Calculated properties

The reaction Sn-O-H* + Sn(NMe2)4 → Sn-O-Sn(NMe2)3* + HNMe2 (next cycle's ligand exchange; following O-H* + SnCl4 → O-SnCl3* + HCl and then O-SnCl3* + H2O → O-SnCl2(OH)* + HCl and then O-SnCl2(OH)* + H2O → O-SnCl(OH)2* + HCl and then O-SnCl(OH)2* + H2O → O-Sn(OH)3* + HCl; the grafted Sn is bonded to one O and one OH of the surface) on α-cristobalite SiO2(101) surface with 4.9 single silanol groups/nm² (1.63 nm² supercell) was studied in r2SCAN+rVV10 (remark: the starting surface has a lower form), where its d(Sn–O) of the new bond in the product equals 2.01 Å.